hydroxylated monoclinic ZrO2 (-111) surface with a bridging OH density of 4.5 nm⁻², reaction O-[C4H12NSi]* + Zr(NMe2)4 → O-Zr(NMe2)3* + [C4H12NSi]NMe2* (Zr(NMe2)4 = tetrakis(dimethylamido)zirconium) at a full inhibitor layer of bis(dimethylamino)dimethylsilane (bound by SiMe2(NMe2)2 + H* → SiC4H12N* + C2H7N; 2.3 per nm²), less one molecule per cell,, supercell area of 1.33 nm² by ωB97M-V//r²SCAN+rVV10 (remark: not checked against measurements; other bonds change too) => ΔE, separated reactants → adsorbed products 0.22 eV